DFT results

formula  space group  case  functional  remark  result
the reaction MoO2Br2* + SiH3* → MoO2Br* + SiH3Br* on Mo(110)  -  -  RPBE//rev-vdW-DF2  a much lower path may exist; only an estimate, as no saddle converged; further bonds break past the saddle  activation barrier from reactants adsorbed at infinite separation 3.25 eV
nitrogen–barium neutral-atom pair in isolation  -  lowest electronic state found  scalar-relativistic r²SCAN  -  energy of the HOMO with the atoms 0.5 Å apart -2.95 eV; energy of the HOMO with the atoms 0.6 Å apart -3.29 eV; energy of the HOMO with the atoms 0.7 Å apart -2.88 eV; energy of the HOMO with the atoms 0.8 Å apart -2.58 eV; energy of the HOMO with the atoms 0.9 Å apart -2.45 eV; energy of the HOMO with the atoms 1 Å apart -2.40 eV
2×1-reconstructed Si0.5Ge0.5(100) surface, one H per dimer atom, after 1.6 H per square nanometre are replaced by Cl  -  reaction H(surface) + HCl(g) → Cl(surface) + H2(g), 1.23 nm² cell  RPBE//r²SCAN+rVV10  r2SCAN+rVV10 missed its lab check on metals; one random arrangement of the alloy  average reaction energy from zero to this coverage -0.66 eV; interval-averaged reaction energy (coverage from 0.8/nm² to the current coverage) -0.66 eV
WF6 on a fluorinated β-Ga2O3(010) slab with 2.9 terminal and 8.7 bridging F per square nanometre  -  coverage 0.73 per nm², intact  r²SCAN+rVV10  the surface is metastable, as it has a lower form  net Bader charge of the adsorbate -0.06 e; ΔE_vac on adsorption -0.39 eV
gas-phase dissociative ionization e⁻ + triazole → C2H2N3 (SMILES C1=NC=N[N]1) + H⁺ + 2 e⁻  -  parent molecule: 1,2,4-triazole  r²SCAN-D4//ωB97X-D3(BJ)  -  0 K thermochemical threshold energy 18.16 eV
Pt(CO)⁺ + CO + 2e⁻ channel in electron ionization of gas-phase Pt(CO)2  -  -  PBE0-D3(BJ)//ωB97X-D3(BJ)  not checked against measurements  0 K thermochemical threshold energy 11.36 eV
titanium disilicide  Fddd, no. 70  C54 structure, axes b < a < c, in shear on (001) along [110], other stresses relaxed  r2SCAN meta-GGA  -  ΔV/V_0 at shear strain γ = 21% 0.6 %; ΔV/V_0 at shear strain γ = 23.6% 0.9 %; ΔV/V_0 at shear strain γ = 24.5% 1.0 %; ΔV/V_0 at shear strain γ = 25.4% 1.1 %; ΔV/V_0 at shear strain γ = 26.2% 1.3 %; ΔV/V_0 at shear strain γ = 28% 1.6 %
borophosphosilicate glass with three B and two P to 14 Si (modelled as Si28B6P4O75)  -  one H2 molecule, at one cell's lowest site, centred 2.75 Å from the nearest atom of the undisturbed glass, closest contact H to O 2.51 Å  r²SCAN+rVV10  not checked against measurements; the glass is a bond-switching model  dissolution energy (referenced to the free gas, negative if favorable) -0.15 eV; zero-point vibrational energy (ZPVE) correction to the solution energy 0.08 eV
gas-phase reaction GaH2Cl → GaHCl + H  -  -  CCSD(T)//PBE0-D3(BJ)  not checked against measurements  enthalpy of bond dissociation at 298 K 333.5 kJ/mol
amorphous phase of HfSiO4  -  one H2O molecule, at one cell's lowest site, centred 2.01 Å from the nearest atom of the undisturbed glass, closest contact H to O 1.41 Å, at rest  r²SCAN+rVV10  a learned potential made the glass; bonds of the glass change; for the intact gas, which may also react with the glass  7th highest harmonic frequency of the guest (host atoms fixed) 450 1/cm; 8th highest harmonic frequency of the guest (host atoms fixed) 350 1/cm; 9th highest harmonic frequency of the guest (host atoms fixed) 200 1/cm
the aqueous cleavage of the Si-C bond of SiF3-CH3 (a cluster model of a low-k organosilicate) by two HF  -  3 further explicit waters, etchant at 1 mol/L, its parts already together, associative path  ωB97M-V/C-PCM//B3LYP-D4  this method missed its lab check; the change with temperature is unreliable  log10 of the per-bond transition state theory rate in s⁻¹ at 80 °C with 1 M preformed etchant complex -11.5
cobalt  P63/mmc, no. 194  phosphorus atoms randomly occupying cobalt lattice sites, 3.1 per 100 lattice sites, begun with parallel moments, atoms at rest, averaged over directions  LDA + Kubo-Greenwood on PBEsol geometries  not checked against measurements  single-spin-channel residual resistivity ρ_0 (spin parallel to the initial magnetisation) 39 μΩ-cm; spin-resolved residual resistivity for spin opposite to the starting magnetization 69 μΩ-cm
low-density amorphous InGaZnO4 (5.53 g/cm³)  -  O atom (bonded to 2 In and 1 Zn; 2.02 Å from the defect) at an O vacancy (charge 0; the missing O was bonded to 3 In and 1 Zn; nearest metals In at 1.7 Å, Zn at 2.0 Å, In at 2.5 Å, In at 2.9 Å and In at 2.9 Å)  HSE06 on r²SCAN geometries  such values missed their lab check; a learned potential made the glass  ¹⁷O C_Q 4.80 MHz
dissociation of CO2* into CO* and O* on the Si-terminated (112) surface of tetragonal MoSi2 precovered with 7.3 O atoms/nm²  -  1.24 nm² cell  RPBE//rev-vdW-DF2  the layer has a lower arrangement that the search missed; the surface itself rearranges; counts from the reactant's rearranged layer; the top may be too high, as its layer is in a higher form than the reactant's; may include a further rebuilding of the surface; only an estimate, as no saddle converged  change in apparent activation energy relative to the clean surface, both measured from the gas phase -0.25 eV
PPd5Zn  P4/mmm, no. 123  r2SCAN structure  r²SCAN + SOC  -  specific Sharvin conductance, (001) plane 0.546 ×10¹⁵ S/m²; specific Sharvin conductance, (100) plane 0.413 ×10¹⁵ S/m²; specific Sharvin conductance, (110) plane 0.454 ×10¹⁵ S/m²; specific Sharvin conductance, (101) plane 0.481 ×10¹⁵ S/m²; specific Sharvin conductance, (111) plane 0.481 ×10¹⁵ S/m²
Si-on-C substitutional center near the interface of SiO2 with the polar basal planes of 4H-SiC  -  3.0 Å into the 4H-SiC from interface 2, the C face, (000-1), of 4H-SiC against SiO2, at a site bonded to 4 Si  HSE06 hybrid DFT  one site in one model  total spin magnetic moment (q = 0) 0.00 Bohr magnetons; minimum bond length at the Si atom (Si–Si bond), charge state 0 2.172 angstrom; intrinsic atomic orbital (IAO) partial charge of Si in charge state 0 -0.28 e
a-SiO2 with an OH site density of 4.1 sites/nm²  -  reaction O-H* + SnCl4 → O-SnCl3* + HCl, 1.45 nm² cell, gas at 10 Pa  transition-state theory on ωB97M-V//r²SCAN+rVV10  r2SCAN+rVV10 missed its lab check on sticking probabilities; a lower path may exist; one patch of a glass that a learned potential made; the slab has a lower form  Arrhenius parameter E_a for the rate constant from the adsorbed state at 250 °C 0.76 eV; log k (base 10, k in s⁻¹) for the surface reaction from the adsorbed state at 250 °C 4.4; base-10 logarithm of the reverse rate coefficient in s⁻¹ at 250 °C 10.3; log10 of the reactive uptake coefficient at 250 °C -5.7
alpha-germanium telluride  R3m, no. 160  Sc on the Ge site, in the growth that favours it most, with chemical potentials relative to the elements of -3.48 eV for Sc and 0 eV for Ge  r²SCAN+rVV10 with HSE06 band edges  not checked against measurements  formation energy in the +1 charge state with the Fermi level at the valence band maximum 0.54 eV; formation energy (E_F = E_g/2) 0.90 eV
amorphous multicomponent oxide with In, Ga and Zn cations in a mole ratio of 1:1:2  -  In atom (bonded to 5 O at 2.03 to 2.45 Å), defect-free, quenched sample 6  r2SCAN meta-GGA  such values missed their lab check, which had only other elements; a learned potential made the glass  ¹¹⁵In C_Q -250 MHz; quadrupole asymmetry parameter η 0.59
arsenic–tungsten neutral-atom pair in isolation  -  lowest electronic state found  scalar-relativistic r²SCAN  -  energy of the HOMO with the atoms 0.8 Å apart -4.21 eV; energy of the HOMO with the atoms 0.9 Å apart -4.32 eV; energy of the HOMO with the atoms 1 Å apart -4.45 eV; energy of the HOMO with the atoms 1.1 Å apart -4.05 eV; energy of the HOMO with the atoms 1.2 Å apart -4.39 eV; energy of the HOMO with the atoms 1.3 Å apart -4.26 eV
gaseous Si2F6⁻  -  doublet, anion of: hexafluorodisilane  ωB97X-D3(BJ)  -  Si-F bond length (min.) 1.628 angstrom; r_max(Si–F) 1.648 angstrom; R_Si–Si 2.420 angstrom
(11-20)-plane 180° domain wall of wz-AlN  -  the armchair inversion boundary, at +5% biaxial strain across the polar axis  GGA-PBEsol  not checked against measurements  domain wall energy 216.5 mJ/m²; Peierls barrier of the domain wall per unit area 146.4 mJ/m²; ΔP across the domain wall 216.4 μC/cm²
hydroxylated monoclinic HfO2(-111) with terminal and bridging OH densities of 2.3 and 2.3 nm⁻² respectively  -  band of the bend of OH bonded to Hf (one mode per cell) at the reacting site before the step OH* + CF3COOH → O2CCF3* + H2O, 1.3 nm² cell  r²SCAN+rVV10  not checked against measurements  infrared intensity per cell for polarization perpendicular to the surface 26 km/mol
gas-phase ligand-exchange reaction Ga(CH3)3 + SiH2Cl2 → GaH(CH3)2 + SiHCl2CH3  -  -  transition-state theory with Eckart tunneling on CCSD(T)//ωB97X-D3(BJ)  not checked against measurements; its basis overbinds saddles with such heavy atoms, so the barrier is probably too low  log₁₀ of the rate coefficient in cm³ molecule⁻¹ s⁻¹ at 100 °C in the high-pressure limit -27.9; log₁₀ of the rate coefficient in cm³ molecule⁻¹ s⁻¹ at 200 °C in the high-pressure limit -25.2; log₁₀ of the rate coefficient in cm³ molecule⁻¹ s⁻¹ at 300 °C in the high-pressure limit -23.4; log₁₀ of the rate coefficient in cm³ molecule⁻¹ s⁻¹ at 400 °C in the high-pressure limit -22.1